Within OFR2, Ta3AlB8 [P6/mmm, No. 191] is found to have a cell volume per atom of 9 Å³ per atom.